The screw-oriented perfect dislocation in GaSb (gallium antimonide) (No. 216) (Burgers vector 1/2⟨110⟩, line along ⟨110⟩, core structure: shuffle set, in the middle of a six-membered ring, dipole array with cores 21 Å apart) was studied in HSE06 on r²SCAN geometries (remark: not checked against measurements), where its line energy of the dislocation, sum of core energy and elastic strain energy equals 0.711 eV/Å.

Within dielectric-dependent r²SCAN hybrid on r²SCAN geometries, the positive Frank partial dislocation in ZnSe (zinc(II) selenide) (No. 216) (1/3⟨111⟩ partial dislocation, line along ⟨110⟩, fault in the (111) plane, core configuration of lowest energy found, periodic dipoles with 20 Å between cores) (remark: not checked against measurements) is found to have a total energy per unit length of dislocation line, E_core + E_el + E_SF, Se/Zn core average of 0.948 eV/Å.